Computed values

crystal; space group; theory; remark; enthalpy of mixing ΔH_mix from the Pm end members In5AlSb6 and Ga5AlSb6 [meV per atom]
In2Ga3AlSb6; Pm; PBE0; doubtful: it includes the strain energy of another functional's geometry; 12.74